Simulation summary

Ti2Hg (I4/mmm, no. 139) was studied in DFT (PBEsol), where its lowest Γ-point phonon frequency excluding acoustic modes (imaginary reported as negative) equals 101.0 cm⁻¹.

Fe2Si (P-3m1, no. 164) was studied in HISS, where its DOS within ~0.2 eV of E_F equals 0.196 states/eV per atom, its near-E_F spin polarization equals -12.11 % and its largest on-site spin moment equals 3.147 μ_B.

BaPdBiO6 (P312) was studied in hybrid DFT (HSE06) (remark: doubtful: the run may have ended in a false, metastable or unconverged electronic or spin state; without LO-TO splitting), where its highest optical phonon frequency at Γ equals 646 cm⁻¹.

Pb3Hg3SeTe5 (Pmm2, no. 25) was studied in PET-OMat-S+D3(BJ) (machine-learned potential), where its lowest Γ-point phonon frequency excluding acoustic modes (imaginary reported as negative) equals -38.06 cm⁻¹.

Within MN12-SX, C2HgN2S2 (P21/c) (on the lattice of C2HgN2Se2) is found to have a theoretical smallest valence-to-conduction band gap at the same k-point of 3.878 eV.

ordered Si0.5Sn0.5 (P3m1, no. 156) was studied in r²SCANh, where its theoretical smallest valence-to-conduction band gap at the same k-point equals 1.084 eV.

Mo2GaC MAX phase (P63/mmc, no. 194) (+1% [1-100] uniaxial strain) was studied in PET-OMat-S (machine-learned potential), where its ΔE vs. the undeformed cell equals 0.761 meV per atom and its uniaxial stress (tension positive) equals 1.876 GPa.

Within hybrid DFT (HSE06), CaGeSeO6 (P312, no. 149) (remark: doubtful) is found to have a hole effective mass m_h* harmonically averaged over directions of 5.155 m0.

Within DFT (r2SCAN), ordered In0.2Al0.8N (I-4, no. 82) is found to have a Θ_D (elastic) of 756.8 K.

Within r²SCAN+rVV10, Pd3In (Immm, no. 71) is found to have an average volume per atom of 15.8 Å³ per atom.

Within SG4, Sb6S3Se2Te4 (Cm, no. 8) (under 1.5 GPa pressure) is found to have a theoretical band gap of 0.00 eV.

MnTe2 (P63/mmc, no. 194) was studied in rVV10 (remark: not the ground state), where its DOS within ~0.2 eV of E_F equals 0.593 states/eV per atom, its near-E_F spin polarization equals 16.96 %, its VRH shear modulus G equals 15.83 GPa, its Hill-averaged Young's modulus equals 41.24 GPa, its elastic tensor component C11 equals 70.58 GPa and its elastic tensor component C12 equals 22.46 GPa.

Within DFT (PBEsol), ZnCdSn2P3Sb (P1) is found to have an average volume per atom of 25.6 Å³ per atom.

Ca2Fe4B4ON (Cmmm, no. 65) was studied in hybrid DFT (HSE06), where its total magnetic moment per atom equals 0.73 μ_B/atom.

Pb3CdTe4 (C2/m, no. 12) was studied in PET-OMAD-S (machine-learned potential), where its lowest Γ-point phonon frequency excluding acoustic modes (imaginary reported as negative) equals 41.65 cm⁻¹.

Y6TeS12 (R-3) was studied in DFT (PBEsol) (remark: without LO-TO splitting), where its highest optical phonon frequency at Γ equals 329 cm⁻¹.

Within hybrid DFT (HSE06), CdAl4As4Te (R3m, no. 160) is found to have an electron band mass of 0.34 m0.

Within DFT (r2SCAN), Tl4GeBi2S (I-42m, no. 121) is found to have a DOS within ~0.2 eV of E_F of 0.179 states/eV per atom.

Within DFT (PBEsol), YZn5 (P6/mmm, no. 191) is found to have a DOS within ~0.2 eV of E_F of 0.323 states/eV per atom, a Drude plasma energy ħω_p averaged over directions of 5.086 eV, an in-plane Drude plasma frequency of 4.778 eV, a Drude ħω_p (c-axis component) of 5.652 eV, a product of resistivity and electron mean free path, averaged over directions of 14.24 10⁻¹⁶ Ω m² and a resistivity–mean free path product in the basal plane of 15.23 10⁻¹⁶ Ω m².

Within PBEsol+D3(BJ), CaCdCu4O6 (Pmm2) (+1.5% biaxial strain in the (100) plane) is found to have a DOS within ~0.4 eV of E_F of 0.296 states/eV per atom.

K2Cd2STe2 (C2/m, no. 12) was studied in DFT (PBEsol), where its formation energy per atom equals -0.78 eV atom⁻¹.

Within DFT (r2SCAN), Ga3NAs2 (P3m1, no. 156) is found to have a lowest Γ-point phonon frequency excluding acoustic modes (imaginary reported as negative) of 58.00 cm⁻¹.

SnGeSc2S5 (R3m, no. 160) was studied in optB88-vdW, where its average volume per atom equals 23.0 Å³ per atom.

Within DFT (PBEsol), Mg2Zn2STe3 (Pmm2, no. 25) is found to have an electron band mass of 0.15 m0.